## solid Ag3(C5BrF6N2)3 (C5BrF6N2 has SMILES FC(F)(F)c1n[n-]c(C(F)(F)F)c1Br), molecular crystal, space group Pbca, 8 formula units per primitive cell
rev-vdW-DF2 results
mean Ag-N bond length: 2.095 Å
shortest intermolecular F-C contact: 2.98 Å
shortest intermolecular Br-F contact: 3.09 Å
shortest intermolecular F-N contact: 2.92 Å
shortest intermolecular Ag-F contact: 3.04 Å